## LiNbO3-type zinc metatitanate
PBEsol results
energy of formation: -2.44 eV/atom
lab value: ZnTiO3 (R-3): formation enthalpy -309.1 kcal/mol, or -2.681 eV/atom (298 K)

## GeSi4C (space group Cm)
PET-OMAD-S (machine-learned potential) results
energy of formation: 0.16 eV/atom